Simulation summary

r2SCAN meta-GGA run on InGaZnO₄ quenched into the amorphous state at 3 K ps⁻¹, Ga atom (bonded to 4 O; 2.72 Å from the defect) at an O vacancy (charge +2; the missing O was bonded to 1 In and 2 Ga; nearest metals Ga at 2.2 Å, In at 2.5 Å, Ga at 2.7 Å, Ga at 3.2 Å and In at 3.7 Å) (remark: such values missed their lab check; a learned potential made the glass; includes a lasting rearrangement of the glass) finished: ⁷¹Ga QCC (C_Q) = 15.6 MHz, asymmetry ηQ of the quadrupole coupling tensor = 0.66